We ran r2SCAN+rVV10 on BaSrHf₂O₆ in No. 123 (biaxially strained by -3% in the (001) plane) and found that its E_strained − E_unstrained is 37.21 meV per atom and its mean biaxial stress (tension positive) is -14.89 GPa. When GaP in R-3m (+2.4% biaxial strain in the (0001) plane) is calculated with GFN1-xTB (tight binding), the E_strained − E_unstrained is 8.658 meV per atom and the mean biaxial stress (tension positive) is 2.245 GPa. We ran DFT-LDA on TaSiC₂ in No. 156 (uniaxial [112̄0] strain of -4.5%, laterally clamped) (remark: doubtful) and found that its E_strained − E_unstrained is 31.84 meV per atom. We ran rigid-ion Morse (force field) on Zr3GeO8 in Immm (-1% uniaxial strain along [010]) and found that its E_strained − E_unstrained is 1.911 meV per atom and its uniaxial stress (+ tensile, − compressive) is -5.177 GPa. We ran PET-OMat-S (machine-learned potential) on WTiO₄ in No. 65 (biaxially strained by +1% in the (010) plane) (remark: doubtful: it relaxed to a cell whose proportions differ from the given one's by over 8%) and found that its E_strained − E_unstrained is 3.455 meV per atom and its mean biaxial stress (tension positive) is 4.595 GPa. When Ba₂TaSnO₆ in No. 123 (biaxially strained by +1.2% in the (001) plane) is calculated with DFT (PBEsol), the E_strained − E_unstrained is 3.947 meV per atom and the mean biaxial stress (tension positive) is 3.806 GPa. When orthorhombic dinickel silicide (biaxially strained by -1.5% in the (001) plane) is calculated with PET-MAD-S 1.6 (machine-learned potential), the E_strained − E_unstrained is 4.669 meV per atom and the mean biaxial stress (tension positive) is -4.848 GPa. We ran DFT (PBEsol) on Zn₂SeTe in No. 160 ((0001) biaxial strain, ε_∥ = +2.4%, ε_⊥ = 0) and found that its E_strained − E_unstrained is 9.517 meV per atom.